Q: What does DD-PBE0 give for a-InGaZnO (In:Ga:Zn = 3:2:1) with one O atom replaced by N (O position with an original first shell of Ga at 1.82 Å, Zn at 1.88 Å and In at 2.14 Å, E$_{C}$ − E$_{F}$ = 0, w.r.t. ½N$_{2}$ and ½O$_{2}$) (remark: a learned potential made the glass; not checked against measurements, and a related check on crystals missed; a single hole may be bound too weakly; one site in one model)?
A: The E^f (q = 0) is 4.48 eV.

Task: estimate the HSE06 on r²SCAN geometries result for an O atom (bonded to 3 In and 1 Zn; 3.11 Å from the defect) at an O vacancy (charge 0; the missing O was bonded to 3 In; nearest metals In at 1.8 Å, In at 1.9 Å, In at 2.5 Å, In at 3.2 Å and Zn at 3.5 Å) in amorphous In-Ga-Zn oxide (In:Ga:Zn = 2:1:2) (remark: such values missed their lab check; a learned potential made the glass).
Answer: ¹⁷O quadrupole coupling constant (C_Q) 1.87 MHz

Task: estimate the LC-ωPBE-D3(BJ)/SMD//B3LYP-D4 with no outer waters result for the substitution equilibrium [In(H$_{2}$O)$_{6}$]³⁺ + Cl⁻ ⇄ [InCl(H$_{2}$O)$_{5}$]²⁺ + H$_{2}$O in aqueous medium (remark: the same calculation in ωB97M-V/SMD missed its lab check; the method's mean absolute error on like measurements is 8.8 log units).
Answer: decadic logarithm of the complexation constant at 25 °C 14.4

Q: What does optB88-vdW//rev-vdW-DF2 give for CoH(PF$_{3}$)$_{4}$ adsorbed on the Al/Co termination of CoAl(110) (remark: the same calculation in rev-vdW-DF2 missed its lab check on binding energies)?
A: The harmonic Gibbs free energy of adsorption at 10 Pa and 200 °C is 0.65 eV, the harmonic Gibbs free energy of adsorption at 10 Pa and 300 °C is 0.92 eV and the harmonic Gibbs free energy of adsorption at 10 Pa and 400 °C is 1.19 eV.

Task: estimate the HISS result for the point defect Be$_{In}$ in c-indium sesquioxide (on In bonded to 6 O at 2.19 Å on average, magnetization 1 μB per cell at charge 0 and 0 μB per cell at charge -1) (remark: the same atoms are lower as another defect; such values missed their lab check).
Answer: E$_{em}$ for electron capture at q = 0 (vertical, if radiative) 0.58 eV and vertical photoionization energy for electron emission from charge state -1 3.11 eV

Task: estimate the ωB97M-V/SMD//B3LYP-D4 result for the aqueous-phase reaction between HF and SiHF(GeH$_{3}$)$_{2}$ forming SiF$_{2}$(GeH$_{3}$)$_{2}$ and H$_{2}$ (1 mol dm⁻³ in pure water, undissociated forms, no explicit solvent) (remark: checked against only a few measurements; the continuum hydrates HF too weakly).
Answer: ΔG$_{rxn}$ at 25 °C -106.2 kJ mol⁻¹ and Δ$_{r}$E (electronic) -102.1 kJ mol⁻¹

Task: estimate the r²SCAN + spin-orbit coupling + Boltzmann transport with a constant mean free path result for BeTa$_{2}$ (I4/mcm) (structure optimized with r2SCAN) (remark: not checked against measurements).
Answer: orbital magnetoresistance with the field perpendicular to the current (three-axis average, field × mean free path = 100 T nm) 1.7 %, orbital magnetoresistance with the field perpendicular to the current (three-axis average, field × mean free path = 1000 T nm) 57 %, relative resistivity change from orbital motion in a longitudinal magnetic field, averaged over three axes at Bℓ = 100 T nm 0.59 % and relative resistivity change from orbital motion in a longitudinal magnetic field, averaged over three axes at Bℓ = 1000 T nm 13 %

Task: estimate the TASK on r²SCAN geometries result for bulk SiGe (F-43m) in which Bi substitutes for 6.25% of the Si (N_Bi = 1.5×10²¹ cm⁻³) (neutral dopants arranged periodically in an ordered alloy, fixed undoped r2SCAN cell, without spin-orbit interaction) (remark: the same calculation in HSE06 missed its lab check).
Answer: computed energy gap change of the dopant-free host with an equal number of excess electrons in a homogeneous neutralizing background -0.048 eV

Q: What does HSE06 give for polar orthorhombic (Pca21) Hf$_{0.5}$Zr$_{0.5}$O$_{2}$ with Sc on 6.25% of the cation sites and F on 3.12% of the anion sites (zero stress, one Hf$_{15}$Zr$_{15}$Sc$_{2}$O$_{62}$F$_{2}$ special quasirandom structure (SQS)) (remark: not checked against measurements)?
A: The average high-frequency dielectric constant ε$_{∞}$ is 4.47.

Q: What does a mean-field microkinetic model on optB88-vdW//rev-vdW-DF2 (worse than guessing on published processes) give for thermal ALD of Ru on Ru(0001) from Ru(cymene)(chd), then H2 (doses: 10 Pa for 2 s then 100 Pa for 10 s, with 5 s purges, chd: 1,3-cyclohexadiene, cymene: p-cymene) (remark: this model missed its lab check; the model has no sink for the precursor's carbon, so any that stays limits growth; no growth of Ru; that may be false, as this functional puts deposition too far uphill)?
A: The net Ru loading per cycle at T = 200 °C is 0.00 atoms/nm².

Q: What does r²SCAN+rVV10 give for Mo(C6H6)2 adsorbed on bare TiN(100) slab (1.16 nm² of surface per supercell)?
A: The minimum C(molecule)–Ti(surface) distance is 3.10 Å and the net charge of the adsorbed molecule by Bader charge analysis is -0.06 e.

Task: estimate the ωB97M-V//ωB97X-D3(BJ) result for the gas-phase dissociation Si(iPr)4 → Si(iPr)3 + iPr (remark: not checked against measurements).
Answer: BDE(0 K) 3.58 eV